DFT-LDA run on Pt3Ni5 [R3m], spins ferromagnetic finished: density of states within about 0.4 eV of the Fermi level = 1.595 states/eV per atom, spin polarisation near the Fermi level = -52.20 %, largest spin moment on one atom = 0.742 μB